Simulation summary

When In3GaP3As (space group Pm) ((001)-plane biaxial strain: -2.25%, cell clamped out of plane) is calculated with SCAN, the calculated minimum direct band gap is 0.904 eV. We ran rVV10 on V2TiWS8 (space group Pmm2) and found that its compression modulus is 52 GPa. We ran HSE06 on SrGa2Te4 (space group Cccm) and found that its formation enthalpy is -0.89 eV atom⁻¹. We ran SevenNet-0 (machine-learned potential) on Cs2RbInF6 (space group R-3) and found that its lowest ω_opt(Γ) (< 0 if imaginary) is 21.56 1/cm. We ran r2SCAN on Al5Sb2As3 (space group Cm) and found that its mean separation ⟨d⟩ between aluminum and its 4 closest neighbors is 2.547 angstrom. When Sc4Al3N7 (space group R-3m) is calculated with r2SCAN, the mass density is 4.238 g/cm^3, the mean nearest-neighbour (NN) spacing is 2.149 angstrom, the cell parameter a is 3.050 angstrom, the lattice parameter c is 52.37 angstrom and the Al-site bond length averaged over the 6 nearest neighbours is 2.101 angstrom. We ran r2SCAN on Rb4Li2BiSb (space group Amm2) (under uniaxial strain of -1.5% in the [001] direction) and found that its volume is 40.3 Å^3/atom. When CaZn2As2 (space group P-3m1) ((0001) biaxial strain, ε = -1%) is calculated with PET-OMAD-S (machine-learned potential), the average κ_L at room temperature is 4.220 W m⁻¹ K⁻¹, the κ_L perpendicular to c at room temperature is 4.712 W m⁻¹ K⁻¹, the c-axis phonon thermal conductivity κ_ph at room temperature is 3.234 W m⁻¹ K⁻¹ and the mean κ_lat of the monoisotopic crystal at room temperature is 4.258 W m⁻¹ K⁻¹. We ran r2SCAN on Cu2HgSnSSe3 (space group Cm) and found that its volume is 23.8 Å^3/atom. We ran N12-SX on Y2CuPt (space group Fm-3m) and found that its volume is 21.1 Å^3/atom. When MgTiF6 (space group Fm-3m) is calculated with HSE06, the formation enthalpy is -3.68 eV atom⁻¹. We ran HSE06+D3(BJ) on AlSeAt (space group C2/m) and found that its calculated band gap is 1.94 eV.